Computed values

According to RPBE//rev-vdW-DF2, the surface reaction CH3CHC* → CH2CHC* + H* on the Al-terminated γ-TiAl(110) surface has a transition-state energy relative to the adsorbed reactant of 1.24 eV. According to r2SCAN meta-GGA, vacant O site in amorphous In–Ga–Zn oxide (In:Ga:Zn = 2:1:3) (162-atom supercell, sample 7) (remark: a learned potential made the glass; not checked against measurements) has an arithmetic mean of the locally relaxed energies at all O sites, relative to the lowest-energy form found, at charge +2 of 1.52 eV and a σ(E) across all O sites, charge state +2, local relaxation only of 0.67 eV. At the ωB97M-V/SMD//B3LYP-D4 with no outer waters level, aqueous-phase [Zn(SO4)(OH)(H2O)4]− (octahedral, singlet, ligand bound by 1 sulfuryl O; ligand, in any protonation state: sulfate) shows a HOMO eigenvalue of -9.774 eV, a lowest unoccupied molecular orbital (LUMO) energy (state may be diffuse) of 0.598 eV, a ΔG_solv (implicit solvent) of -391.6 kJ/mol and a dipole moment in the center-of-mass frame of 10.92 D. At the RPBE//r2SCAN+rVV10 level, the removal of one surface atom as NH3(g) on HCl-covered AlN(10-10) (3.2 HCl/nm², initially bare) (surface area of 0.93 nm² per cell) (remark: not checked against measurements; an upper bound) shows an energy cost of removal at the easiest site found, with any ligands abstracted from the surface of 4.83 eV.